According to r²SCAN+rVV10, the etch step CH3F(g) → CH3 (on 3 W) + F (on 1 W) (CH3F breaking its C-F bond) on adsorbate-free W(110) (1.13 nm^2 surface supercell) has a Bader charge of the reacting W at the TS of 0.36 e, a Bader charge of the reacting C at the TS of 0.10 e and a Bader charge of the reacting F at the TS of -0.65 e.

At the r²SCAN+rVV10 level, the reaction WF6 → WF5* + F* (dissociative adsorption) on clean (110) surface of Nb (periodic surface cell, 1.23 nm²) (remark: a structure isn't fully relaxed; other bonds change too) shows a net Bader charge of the reacting W atom at the saddle point of 2.05 e and a net Bader charge of the reacting F atom at the saddle point of -0.77 e.